Computed values

formula & system & functional & remark & ¹⁷O quadrupole coupling constant (C_Q) [MHz] \\
\hline
amorphous InGaZnO4 of low density (5.24 g/cm³) & O atom (bonded to 2 In and 1 Ga; 3.17 Å from the defect) at interstitial H (charge -1; as a hydroxyl; nearest metals Zn at 2.5 Å, In at 2.5 Å, In at 2.6 Å, Zn at 2.6 Å and In at 3.6 Å) & HSE06 on r²SCAN geometries & such values missed their lab check; a learned potential made the glass; metals trap two of the electrons, and in HSE06 such forms are almost never as stable as charge +1; includes a lasting rearrangement of the glass & 5.03 \\